Simulation summary

We ran rev-vdW-DF2 on N₂O adsorbed on the Ru(0001) surface precovered with 4.9 × 10^14 C₂H₅/cm² (1.02 nm² cell) (remark: the layer has a lower arrangement that the search missed; the search may have missed a lower arrangement of the layer) and found that its smallest bond length between N of the adsorbate and Ru of the surface is 1.98 Å, its smallest bond length between O of the adsorbate and Ru of the surface is 2.11 Å, its intra-adsorbate N–N bond length is 1.38 Å and its d(N–O) in the adsorbate is 1.39 Å.
When the band of the skeletal bend at CH bonded to two C and Ir (the 2nd highest in wavenumber of 3 such; 2 modes per cell) at the reacting site before the step C5H5* + H* → CpH (earlier: CpH dissociates at a bond to H) on bare iridium (111) substrate (1.0 nm² cell) is calculated with DFT (PBEsol) (remark: not checked against measurements), the surface-normal component of the infrared intensity per cell is 0.1 km/mol.
We ran r2SCAN+rVV10//rev-vdW-DF2 on the elementary step SiH₄* + Cl* ⟶ SiH₃* + HCl* on Cl-precovered Mo(321) at 7.2 Cl per nm² (1.11 nm² cell) (remark: the same calculation in rev-vdW-DF2 missed its lab check on clean surfaces' barriers; the barrier may be far too high, as the path may not begin at the reactant's lowest pose; the layer rearranges into a higher form than its reference, and a lower one may exist; the path's real top is probably higher; a lower path, on which other bonds change too, may exist; only an estimate, as no saddle converged) and found that its Ea of the reverse step, with the products adsorbed apart as the reference is 2.61 eV.
We ran r2SCAN with a full core hole on an O atom (neighbours Ga at 1.82 Å (which has 4 O), In at 2.13 Å (6 O), In at 2.19 Å (6 O); 3.36 Å from the defect) at an O vacancy (charge +2; the missing O was bonded to 1 In and 2 Ga; nearest metals In at 2.3 Å, Ga at 2.3 Å, Ga at 2.4 Å, In at 2.9 Å and In at 3.4 Å) in In-Ga-Zn oxide (amorphous, 3:2:1 metal atomic ratio) (1 eV broadening, energy scale calibrated to ZnO's measured peak) (remark: not checked against measurements; a learned potential made the glass; includes a lasting rearrangement of the glass) and found that its O K-edge absorption intensity at the top of peak 1 of 5 (as a cross section) is 0.99 Mb, its oxygen K-edge photoabsorption cross section at peak 2 of 5 is 0.97 Mb, its absolute height of the 3rd of 5 oxygen K-edge absorption peaks is 0.79 Mb, its maximum cross-section of the 4th of 5 peaks in the O K-edge absorption spectrum is 0.41 Mb and its maximum cross-section of the 5th of 5 peaks in the O K-edge absorption spectrum is 0.36 Mb.
We ran LAK on r2SCAN geometries on an In atom (bonded to 6 O; 2.77 Å from the defect) at interstitial H (charge +1; as a hydroxyl; nearest metals Ga at 2.3 Å, Ga at 2.6 Å, In at 2.8 Å, Zn at 2.9 Å and In at 3.0 Å) in a-InGaZnO₄ obtained at a quenching rate of 3 K ps⁻¹ (remark: such values missed their lab check, which had only other elements; a learned potential made the glass; includes a lasting rearrangement of the glass) and found that its C_Q(¹¹⁵In) is -194 MHz.
We ran LAK ΔSCF on r2SCAN geometries on an O atom (of a hydroxyl; neighbours Zn at 2.12 Å (which has 5 O), In at 2.18 Å (5 O), In at 2.34 Å (6 O); H at 0.987 Å; 0.99 Å from the defect) at interstitial H (charge +1; as a hydroxyl; nearest metals In at 2.5 Å, Zn at 2.5 Å, In at 2.6 Å, In at 2.8 Å and In at 3.0 Å) in In-Ga-Zn oxide (amorphous, 4:1:1 metal atomic ratio) (remark: a learned potential made the glass; without the cell's charged background, about 0.2 eV higher per unit of positive charge) and found that its XPS chemical shift ΔEb of the O 1s level relative to its mean in the defect-free film is 2.06 eV.
When Cu(Me-amd) + H → Cu(CH₃NC(CH₃)NCH₂) + H₂ in the gas phase (Me-amd: N,N'-dimethylacetamidinate) is calculated with ωB97M-V//ωB97X-D3(BJ), the Eckart transmission coefficient for the highest-energy transition state at 100 °C is 1, the Eckart transmission coefficient for the highest-energy transition state at 200 °C is 1, the Eckart transmission coefficient for the highest-energy transition state at 300 °C is 1 and the Eckart transmission coefficient for the highest-energy transition state at 400 °C is 1.
We ran PBE0-D3(BJ)//ωB97X-D3(BJ) on the gas-phase ion-pair formation e⁻ + SbMe2Ph → SbMePh⁺ + CH3⁻ + e⁻ (remark: not checked against measurements) and found that its thermodynamic threshold energy at 0 K is 9.50 eV.
We ran ωB97M-V/SMD//B3LYP-D4 on water attack on the Si-H bond of the SiH₂(GeH₃)-H cluster (model for SiGe), aided by H₃PO₄, in aqueous solution (3 further explicit waters, etchant at 1 mol/L, direct path with no adduct) (remark: this method missed its lab check) and found that its Gibbs energy change ΔG for forming the prereaction complex from the separated reactants at 25 °C is 26.3 kJ mol⁻¹, its free energy barrier measured from the isolated reactants at 25 °C for forming Si–O and breaking Si–H with 4 H transfers is 138.1 kJ mol⁻¹ and its G(product complex) − G(separated reactants) at 25 °C is -24.8 kJ mol⁻¹.
We ran HSE06-D3(BJ)//r2SCAN+rVV10 on the reaction N-Zr(NH2)(NMe2)2* + NH3 → N-Zr(NH2)2(NMe2)* + HNMe2 (co-reactant's ligand exchange; following N-H* + Zr(NMe2)4 → N-Zr(NMe2)3* + HNMe2 and then N-Zr(NMe2)3* + NH3 → N-Zr(NH2)(NMe2)2* + HNMe2; the grafted Zr is bonded to one NH and one NH2 of the surface) on β-Si₃N₄(0001) slab with 6.0 NH₂ and 6.0 NH surface sites per nm² (1.50 nm² cell) (remark: r2SCAN+rVV10 missed its lab check on barriers) and found that its activation energy from the adsorbed state is 0.86 eV, its ETS relative to the separated reactants is 0.27 eV, its reverse activation barrier Ea,r with respect to the adsorbed products is 0.76 eV and its overall barrier for reaction and desorption, taken as the largest uphill energy difference from any earlier to any later state is 0.92 eV.
When a ruthenium interstitial defect in niobium disilicide [P6₂22, no. 180] is calculated with r2SCAN meta-GGA, the q_Bader(Ru) is -2.36 e, the Ru site moment, m(Ru) is 0 Bohr magnetons, the Ω_rel is 21.2 Å³, the shortest Ru-Si interatomic distance is 2.21 Å and the shortest Ru-Nb interatomic distance is 2.73 Å.
When an O atom (neighbours Zn at 2.00 Å (which has 4 O), Zn at 2.01 Å (4 O), Zn at 2.06 Å (4 O), In at 2.06 Å (4 O); 2.26 Å from the defect) at an O vacancy (charge +2; the missing O was bonded to 2 In and 2 Zn; nearest metals Zn at 2.2 Å, In at 2.5 Å, In at 2.6 Å, Zn at 2.7 Å and Zn at 3.1 Å) in amorphous In-Zn oxide (In:Zn = 1:2) is calculated with HSE06 ΔSCF on r2SCAN geometries (remark: not checked against measurements; a learned potential made the glass; without the cell's charged background, about 0.2 eV higher per unit of positive charge), the XPS chemical shift ΔEb of the O 1s level relative to its mean in the defect-free film is 0.68 eV.
When V_Si near the interface of HfO₂-capped SiO₂ on Si(110) (0.8 Å into the Si from interface 1, the upper (110) face of Si against SiO2, at a site bonded to 1 O + 3 Si) is calculated with TASK (remark: one site in one model; one charge is only metastable; includes a wider rearrangement of the stack; the same calculation in HSE06 missed its lab check), the +2/+1 trap level above the silicon valence band edge is -0.33 eV, the +2/0 trap level above the silicon valence band edge is -0.69 eV and the +1/0 trap level above the silicon valence band edge is -1.06 eV.
We ran rev-vdW-DF2 on C in-diffusion at Si/Ti-terminated TiSi(210) (axes b < c < a, 1.0 C atoms/nm², from its most stable site up to 2.15 Å deep to that 2.15 to 4.3 Å deep) (remark: not checked against measurements; a host atom moved far off its site) and found that its overall ΔE‡ (no ZPE correction) is 1.89 eV, its ΔZPE‡ is 0.01 eV and its prefactor of the rate constant at 300 °C is 4.5e+12 s⁻¹.
We ran r2SCAN meta-GGA on the F-43m AlP host with selenium incorporated at 3.12% of the phosphorus lattice positions (7.6×10²⁰ cm⁻³) (periodic array of neutral dopants, at the undoped r2SCAN lattice) (remark: not checked against measurements) and found that its SOC-induced change in EF − E_CBM (undoped host, rigid-band approximation, same electron concentration) is 0.000 eV.
When iron replacing gallium next to cadmium replacing gallium in wurtzite gallium(III) nitride (charge -1, spin 5/2, about Cs symmetry, nucleus: Ga with 4 N at 1.90 to 1.96 Å, 3.2 Å from the atom with the most spin, mean of 2 alike) is calculated with HSE06 hybrid DFT (remark: the isotropic part lacks core polarization), the ⁶⁹Ga A-tensor eigenvalue of least magnitude is 7.23 MHz, the intermediate-magnitude principal value of the ⁶⁹Ga hyperfine tensor is 7.86 MHz and the ⁶⁹Ga principal hyperfine coupling constant (largest in magnitude) is 11.7 MHz.
We ran ωB97X-D3(BJ) on the transition state of the gas-phase abstraction Ru(EtCp)(dmpd) + F → Ru(CH3C(CH2)CHC(CH2)CH2)(EtCp) + HF (doublet path; dmpd: 2,4-dimethylpentadienyl) and found that its magnitude of the imaginary wavenumber is 954 cm^-1, its Σq_Hirshfeld (atoms of reactant 1) is 0.41 e and its excess of spin-up over spin-down electrons on the first reactant's atoms is 1.00.
We ran r2SCAN meta-GGA on rhodium replacing indium in bixbyite indium(III) oxide (on the In site with 6 O neighbours at a mean 2.18 Å, net spin 2 μB at charge +2 and 1 μB at charge +1) (remark: such values missed their lab check) and found that its PL FWHM (0 K, electron capture, initial charge +2) is 0.41 eV.
When the etch step (*O)2SiCl2 + HCl(g) → (*O)SiCl3 + *OH (HCl breaking the Si-O back bond) on α-quartz SiO₂(0001) with a geminal silanol density of 9.7 nm⁻² (1.44 nm² cell) is calculated with r2SCAN+rVV10 (remark: this method missed its lab check on barriers), the activation energy from the adsorbed state is 1.67 eV, the barrier height relative to the separated reactants is 1.37 eV, the backward barrier is 0.51 eV and the ΔE‡_overall (maximum of Ej − Ei with state j after state i) is 1.67 eV.
We ran PBEsol on rescaled r2SCAN geometries on an iodine interstitial defect in OsAl [Pm-3m, no. 221] (most stable site, I takes a site of Al and pushes that atom out, I next to 8 Os and 7 Al, host Al displaced off the lattice sites, I taken from HI with release of H2) (remark: not checked against measurements; the lowest interstitial has a host atom off its site, which may take a high barrier to reach; the small cell strains the interstitial, raising its energy) and found that its heat of solution without zero-point correction is 9.75 eV and its ZPE-corrected solution energy (ZPE from r2SCAN) is 9.77 eV.
We ran r2SCAN meta-GGA on volume diffusion of Co in fcc Rh (remark: this method missed its lab check) and found that its relative energy of substitutional Co, referenced to the most stable Co state there is 0.00 eV and its E(Co_Rh + V_Rh pair) − E(most stable Co state there) is 1.79 eV.
We ran PBE0-D3(BJ) on r2SCAN+rVV10 geometries on the reaction Si-C + CH3OH → Si-OCH3 + H-C of one molecule with one Si-C bond in hybrid organosilica glass (SiCOH) with CH₂ substituted for one in four bridging oxygens (simulation cell Si₃₂C₁₆O₄₈H₃₂) (mean over 3 typical bonds) (remark: barely checked against measurements; the glass is a bond-switching model; probably about 0.2 eV too low, to judge by coupled cluster on molecules) and found that its reaction barrier measured from the free molecule and the empty glass is 1.93 eV and its energy barrier relative to the most stable pre-reaction complex at the bond is 2.37 eV.
When an O atom (bonded to 2 Si at 1.59 to 1.66 Å with an angle of 167°; 2.6 Å from the defect's centre; 0.3 Å into the amorphous Si2N2O from the interface) at an O vacancy (charge 0; 0.1 Å into the Si from the interface) in a stack of Si₂N₂O-on-silicon system with (001) substrate orientation is calculated with PBEsol ΔSCF on HSE06 geometries (remark: atoms' shifts narrowly missed their lab check; one small model of the interface), the oxygen 1s binding energy minus its average over the interior of the amorphous Si₂N₂O lacking the defect is 0.07 eV, the ΔE_init(O 1s) relative to the mean binding energy inside defect-free a-Si₂N₂O is 0.59 eV and the core-hole relaxation contribution to the O 1s chemical shift vs. the defect-free a-Si₂N₂O interior average is -0.52 eV.
We ran HSE06 on r2SCAN geometries on a Ga atom (bonded to 4 O; 3.79 Å from the defect) at an O vacancy holding one H (charge -1; as H on metal; the missing O was bonded to 3 Ga; nearest metals Ga at 1.2 Å, Ga at 1.8 Å, Ga at 2.8 Å, Ga at 2.9 Å and Zn at 3.5 Å) in a-Ga-Zn-O (cation ratio Ga:Zn = 2:1) (remark: such values missed their lab check; a learned potential made the glass; metals trap two of the electrons) and found that its gallium-71 quadrupolar coupling C_Q is -27.2 MHz.
We ran DFT (PBEsol) on perovskite KTaO3 with 2 Nb for Ta in 8 formula units (one quasi-random cell, stress-free, space group Cm, pseudocubic axes a ≤ b ≤ c, single domain at 0 K and fixed strain) (remark: the same calculation in r2SCAN+rVV10 missed its lab check; functionals disagree on how polar it is; seems to include a switch that may be irreversible; the cell is polar, so this may be a frozen ferroelectric's response; the soft mode is very sensitive to the pseudopotentials) and found that its dielectric constant along b between fields of ±1 MV/cm is 191, its induced polarisation along the b axis at 1 MV/cm, in the stiffer sense is 9.30 μC/cm², its ESD at 1 MV/cm along b (stiffer bias polarity) is 3.68 J/cm³, its induced polarization ΔP at E = 1 MV/cm in the more polarizable sense of b is 24.43 μC/cm² and its dielectric energy density at 1 MV/cm applied in the more easily polarised sense of the b axis is 3.54 J/cm³.
We ran r2SCAN meta-GGA on an In atom (bonded to 5 O; to 6 O without the defect; 2.01 Å from the defect) at an O vacancy (charge 0; the missing O was bonded to 3 In; nearest metals In at 1.7 Å, In at 1.9 Å, In at 2.0 Å, In at 3.6 Å and Zn at 3.7 Å) in amorphous In-Ga-Zn oxide (In:Ga:Zn = 3:1:1) (remark: not checked against measurements; a learned potential made the glass; with the core hole its sign may differ) and found that its initial-state ΔBE(In 1s) vs. the In mean in the defect-free film is 0.80 eV and its initial-state In 1s core-level binding energy shift relative to the same atom in the defect-free structure is 0.48 eV.
When an O atom (bonded to 1 In and 2 Ga at 1.87 to 2.14 Å) in a-In-Ga-O (cation ratio In:Ga = 1:1) (defect-free, quenched sample 7) is calculated with r2SCAN with semicore states (remark: such values missed their lab check; a learned potential made the glass), the ¹⁷O quadrupolar coupling constant C_Q is 3.73 MHz.
When the gas-phase dissociation Cu(nacnac)(OH2) → Cu(nacnac) + H2O (nacnac: N,N'-dimethyl-2,4-pentanediiminato) is calculated with ωB97M-V//ωB97X-D3(BJ) (remark: not checked against measurements), the D_0 is 0.32 eV.
We ran RPBE on rescaled rev-vdW-DF2 geometries on rhodium replacing one aluminum atom 2.2 Å beneath the RhAl(110) surface terminated by aluminum and rhodium (remark: the same calculation in rev-vdW-DF2 missed its lab check on pure metals) and found that its formation energy of substitutional Rh on the Al site (referenced to the elemental solids) is 2.87 eV and its segregation energy ΔE_seg referenced to a like site 4.3 Å beneath the surface (negative values favour this site) is -0.09 eV.
When an O atom (bonded to 3 In at 2.09 to 2.25 Å) in a-In-Zn-O (cation ratio In:Zn = 5:1) (defect-free, quenched sample 5) is calculated with LAK on r2SCAN geometries (remark: such values missed their lab check; a learned potential made the glass), the ¹⁷O quadrupolar coupling constant C_Q is 3.43 MHz.
We ran TASK on r2SCAN geometries on the F-43m BAs host with oxygen incorporated at 1.56% of the arsenic lattice positions (5.7×10²⁰ cm⁻³) (periodic array of neutral dopants, at the undoped r2SCAN lattice, site symmetry mm2, no spin-orbit coupling) (remark: not checked against measurements; another form is close in energy, and other methods may prefer it; other states lie between the host-like edges) and found that its calculated energy gap between the highest occupied and lowest unoccupied bands of the doped cell on the k-point mesh is 0.272 eV.
We ran r2SCAN molecular dynamics on a recoiling Te atom in Sb2Te3 (tetradymite structure, bonded to 3 Sb, 140-atom cell at 0 K, at r2SCAN+rVV10's lattice, kicked about 3° off [11-20], 42° from pointing at a bonded neighbour, on a line that passes 0.2 Å from the Te atom 4.3 Å ahead, one trajectory after a recoil of 8.29 eV) and found that its displacement of the primary knock-on atom from its lattice site at 77.48 fs is 2.09 Å, its displacement of the primary knock-on atom from its lattice site at 120.87 fs is 2.48 Å, its displacement of the primary knock-on atom from its lattice site at 180.87 fs is 2.70 Å, its displacement of the primary knock-on atom from its lattice site at 263.37 fs is 2.94 Å and its displacement of the primary knock-on atom from its lattice site at 390.87 fs is 3.08 Å.